DFT results

- 3C-SiC (space group F-43m, no. 216), Sc(C): G0W0 from r2SCAN + r2SCAN relaxation energies (remark: less sure for a partly filled d or f shell; a charge may not be stable; an unsure finite-size correction; not converged with the cell's size; not checked against measurements) (4+/3+) CTL above the VBM 0.14 eV
- CuAu-ordered Ga0.5Al0.5As (space group P-4m2, no. 115), Si(As), atomically ordered alloy: DD-RSH-CAM nearest-neighbour Si–Al distance, charge state 0 2.40 angstrom, off-centre displacement of the Si atom at charge 0 0.04 angstrom
- gas-phase addition pathway from MoO2Cl2 + SiH2Cl2 to MoO(SiH2ClO)Cl3: CCSD(T)//ωB97X-D3(BJ) (remark: not checked against measurements) ΔrH(298 K) -6.0 kJ mol⁻¹
- Si2N2O (space group Cmc21, no. 36), nearest-neighbor B(Si)–V(N) pair, charge -1, spin 1/2, about C1 symmetry, nucleus: Si with 1 O at 1.62 Å and 3 N at 1.73 to 1.74 Å, 2.91 Å from the atom with the most spin: HSE06 (remark: this charge is never the stable one) atomic spin population (Voronoi partitioning) 0.009 electrons, net s-electron spin within the atom's projector augmented-wave sphere 0.004 electrons, PAW-sphere p spin population of the atom 0.004 electrons, d contribution to the site's PAW-sphere spin magnetisation 0.001 electrons
- crystalline NiCl2 (space group R-3m), etch reaction NiCl2(s) + 2 PEt3(g) → NiCl2(PEt3)2(g): HSE06-D3(BJ)//r2SCAN+rVV10 (remark: only r2SCAN+rVV10 has a lab check's verdict; another spin state is close in energy) total reaction energy per atom removed -0.65 eV
- a free-standing (001) film of 6 cation layers cut from polar orthorhombic (Pca21) Hf0.5Zr0.5O2, polar axis c, Hf and Zr in alternate planes, with 2 H2O taken up on each face per 26 Å² cell, faces named by its polarization as cut: r2SCAN+rVV10 (remark: not checked against measurements; the film left that phase as it relaxed, and what it became depends on the search) interlayer relaxation between cation layers 1 and 2 relative to the bulk (numbered from the positive polar surface) -8.5 %, interlayer relaxation between cation layers 2 and 3 relative to the bulk (numbered from the positive polar surface) 11.9 %, interlayer relaxation between cation layers 3 and 4 relative to the bulk (numbered from the positive polar surface) -8.8 %, interlayer relaxation between cation layers 4 and 5 relative to the bulk (numbered from the positive polar surface) 11.9 %, interlayer relaxation between cation layers 5 and 6 relative to the bulk (numbered from the positive polar surface) -8.5 %
- TiN(100) (clean surface), reaction MoCl5 → MoCl4* + Cl* at a full inhibitor layer of butanal (bound by butanal → C4H7O* + ½ H2; 5.6 per nm²), cell footprint 1.78 nm²: rev-vdW-DF2//r2SCAN+rVV10 (remark: not checked against measurements; from a constrained structure, not a true saddle; the adsorbed precursor is ionized, so this holds only at about one per cell; the inhibitors move aside, over an unknown barrier; the top may be a constrained point on the way into the layer) activation energy from the adsorbed state 0.67 eV
- F on O's site in a stack of orthorhombic Hf0.5Zr0.5O2 between TiN(111) electrodes with 5.6 more O per nm², 2.0 Å from the electrode's outer plane at interface 1, at a site bonded to 2 Hf + 3 Ti, 6.3×10¹³ per cm²: LAK (remark: one site in one model; the defect moves or rebonds away from this site; not checked against measurements) defect formation energy, EF set by the metal electrode, μ from the total energies of the F2 and O2 molecules 1.31 eV